Task: estimate the scalar-relativistic CCSD(T) result for an isolated neutral H–Kr atom pair (lowest state found, referenced to the free atoms) (remark: not checked against measurements).
Answer: interaction energy (0.25 Å apart) 468.0 eV, interaction energy (0.3 Å apart) 314.0 eV, interaction energy (0.35 Å apart) 223.1 eV, interaction energy (0.4 Å apart) 165.0 eV, interaction energy (0.45 Å apart) 125.2 eV and interaction energy (0.5 Å apart) 96.21 eV

Task: estimate the LAK on r²SCAN geometries result for an O atom (bonded to 1 In, 1 Ga and 1 Zn; 3.97 Å from the defect) at an O vacancy holding two H (charge 0; as two H on metals; the missing O was bonded to 1 Ga and 2 Zn; nearest metals Ga at 1.8 Å, Zn at 2.0 Å, Zn at 2.8 Å, In at 2.9 Å and Ga at 3.7 Å) in low-density a-InGaZnO4 (ρ = 4.75 g/cm³) (remark: such values missed their lab check; a learned potential made the glass).
Answer: quadrupole coupling C_Q of ¹⁷O 3.30 MHz

Q: What does ωB97M-V//ωB97X-D3(BJ) give for gaseous RuS⁺ (cation of: ruthenium monosulfide) (remark: a ground state's spin is unsure)?
A: The ground-state spin multiplicity is 6.

Q: What does r²SCAN-D4/SMD//B3LYP-D4 with no outer waters give for the reaction [WOF(OH)2(H2O)2] + HF ⇌ [WOF2(OH)(H2O)2] + H2O in aqueous solution (remark: not checked against measurements, and ωB97M-V/SMD's mean absolute error on binding constants is 8.1 log units)?
A: The log10 of the equilibrium constant at 25 °C is 5.7.

Task: estimate the PBE0-D3(BJ) result for the gas-phase reaction SiCl(NMe2)3 → Si(NMe2)3 + Cl.
Answer: Si-Cl distance to the leaving ligand in the reactant 2.093 Å, total Wiberg-Mayer bond order to the leaving ligand 0.78, relaxed force constant of the bond that breaks 212 N/m, Bader charge on the leaving ligand in the reactant -0.80 e and electronic dissociation energy to unrelaxed fragments 499 kJ/mol

Task: estimate the ωB97M-V//PBE0-D3(BJ) result for the gas-phase reaction MoHBr5 → MoBr4 + HBr (remark: not checked against measurements; unsure, as CCSD(T) disagrees).
Answer: reaction enthalpy at 298 K -132.8 kJ/mol, Gibbs energy of reaction at 298 K and 1 bar -175 kJ/mol, Gibbs energy of reaction at 500 K and 1 bar -204 kJ/mol and Gibbs energy of reaction at 700 K and 1 bar -231 kJ/mol

Q: What does PBEsol on HSE06 geometries give for a H_i center in h-BN (P6_3/mmc) (at the measured lattice, charge 0, spin 1/2, about C3v symmetry, nucleus: N with 3 B at 1.45 Å, 3.26 Å from the atom with the most spin, mean of 3 alike) (remark: this charge is never the stable one)?
A: The isotropic ¹⁴N hyperfine coupling a is 0.16 MHz, the axial ¹⁴N hyperfine coupling b (A∥ = a + 2b) is 0.75 MHz, the quadrupole coupling eQVzz/h of ¹⁴N is 0.19 MHz and the net spin on the atom (in its Voronoi cell) is 0.015 electrons.

Q: What does B3LYP-D4/C-PCM give for the second intermediate in the aqueous cleavage of the Si-Ge bond of Si(OSiH3)3-GeH3 (a cluster model of SiGe under its native oxide) by OH⁻ (3 further explicit waters, etchant at 1 mol/L, associative path; at this point: with the bond broken and a new group on the center)?
A: The Si-Ge distance (bond to the leaving group) is 4.428 Å.

Task: estimate the rev-vdW-DF2 with spin-orbit coupling result for a 5-layer stack of WS2 in AbA BaB AbA BaB AbA stacking (sites lettered from the bottom, anions in capitals) (remark: not checked against measurements).
Answer: conduction band minimum relative to the vacuum above (at 0.53 of the way from Γ to K) -4.362 eV, share of the conduction band minimum on layer 1 from the bottom 6 %, share of the conduction band minimum on layer 2 from the bottom 33 %, share of the conduction band minimum on layer 3 from the bottom 21 %, share of the conduction band minimum on layer 4 from the bottom 33 % and share of the conduction band minimum on layer 5 from the bottom 6 %

Q: What does r²SCAN+rVV10 on rev-vdW-DF2 geometries give for an ordered monolayer of the thiol C10H5F17S (R-SH → RS* + ½ H2, R = 1H,1H,2H,2H-perfluorodecyl) on bare W(110) surface (coverage 2.36 molecules nm⁻², 1 per surface cell) (remark: not checked against measurements)?
A: The reaction energy per molecule (from the uncoated surface and the gas, negative if favourable) is -3.47 eV and the work function of the uncoated surface is 5.01 eV.

Task: estimate the RPBE//rev-vdW-DF2 result for Co(CO)2(NO)* → Co(CO)(NO)* + CO* on Co/Si-terminated CoSi(100) (remark: this method puts whole depositions too far uphill).
Answer: reaction energy (each species adsorbed separately) -0.57 eV

Task: estimate the ωB97M(2)//PBE0-D3(BJ) result for the gas-phase reaction InMe2(vinyl) → InMe2 + vinyl (remark: not checked against measurements).
Answer: bond dissociation enthalpy at 298 K 306.6 kJ/mol